Crystal  Symmetry  System  Theory  Remark  Electron band mass [m₀]
KYSn2O6  No. 38  external pressure of 5 GPa  GLLB-SC  -  0.29
SrAl2SnO6  I-42m  -  r2SCAN meta-GGA  -  0.37
CsLiPb2Cl6  No. 123  -  DFT (PBE)  -  0.31
InYAl4N6  No. 156  -  DFT (PBEsol)  -  0.26
ordered InSe0.5S0.5  -  2D sheet, +0.5% in-plane biaxial strain  r2SCAN meta-GGA  -  0.23
Cs2LiVS4  Fddd  -  DFT (PBEsol)  -  1.51
Mg2SSe  Cm  -  r2SCAN meta-GGA  -  0.25
In2GaAl2N5  No. 160  -  PBE+D3  -  0.13
ordered Hf0.75Zr0.25O2  No. 115  -1% equibiaxial strain in (100)  r2SCAN meta-GGA  -  1.02
Cs4Pb3GeBr12  No. 229  -  DFT (PBEsol)  -  0.18
cubic cesium tribromogermanate  -  external pressure of 0.5 GPa  PBE+D3  -  0.11
Sn3SiS4Se4  P-3m1  -  vdW-DF  doubtful: the gap is so narrow that the bands may be inverted  0.18
ZrTi2S6  No. 164  cell parameters taken from ZrSn2S6  rev-vdW-DF2  doubtful  0.43
Li2HOI  No. 62  -  DFT (PBE)  -  0.41
Zn2PI  No. 156  -  r²SCAN+D3(BJ)  -  0.22
HfZr3O8  Amm2  -3% biaxial strain in the (001) plane  DFT (PBEsol)  -  0.88